Relaxed structures from a DFT study of the gas-phase protolysis Ni(CH2CHCH2)Cp + H2O2 → Ni(OOH)Cp + CH3CHCH2

They can include metastable forms and fragments. Learned potentials proposed many of the starting structures.

A free molecule (5 C, 6 H, 1 Ni and 2 O atoms, triplet), relaxed in ωB97X-D3(BJ):
14
pbc="F F F"
Ni -0.336 -0.754 0.194
C -0.798 1.318 -0.343
H -1.797 1.663 -0.612
C 0.172 0.778 -1.242
H 0.053 0.663 -2.319
C 1.328 0.431 -0.485
H 2.245 -0.009 -0.879
C 1.066 0.734 0.881
H 1.748 0.575 1.716
C -0.248 1.289 0.965
H -0.75 1.607 1.878
O -1.553 -2.054 0.582
O -0.418 -2.916 0.246
H -0.712 -3.324 -0.583

A free molecule (5 C, 6 H, 1 Ni and 2 O atoms, singlet), relaxed in ωB97X-D3(BJ):
14
pbc="F F F"
Ni -0.328 -0.769 0.189
C 1.017 0.747 0.964
H 1.619 0.62 1.863
C -0.308 1.245 0.903
H -0.908 1.582 1.748
C -0.73 1.238 -0.473
H -1.703 1.566 -0.84
C 0.328 0.72 -1.254
H 0.326 0.575 -2.334
C 1.389 0.366 -0.359
H 2.342 -0.08 -0.648
O -1.651 -1.939 0.661
O -0.542 -2.767 0.218
H -0.851 -3.104 -0.638

The products' complex (8 C, 12 H, 1 Ni and 2 O atoms, singlet), relaxed in ωB97X-D3(BJ):
23
pbc="F F F"
Ni 0.346 -0.083 0.168
C -2.561 -0.642 0.43
H -3.563 -0.314 0.755
H -2.599 -0.821 -0.654
C -1.561 0.43 0.768
H -1.734 1.405 0.296
C -0.688 0.389 1.843
H -0.641 -0.501 2.477
H -0.24 1.306 2.234
C 0.662 1.132 -1.603
H -0.145 1.444 -2.265
C 1.082 1.805 -0.405
H 0.673 2.746 -0.034
C 2.195 1.103 0.156
H 2.744 1.381 1.055
C 2.351 -0.076 -0.59
H 3.056 -0.881 -0.382
C 1.406 -0.053 -1.69
H 1.288 -0.834 -2.44
O -0.351 -2.516 -0.631
H 0.442 -2.971 -0.95
O 0.146 -1.858 0.539
H -2.309 -1.589 0.922
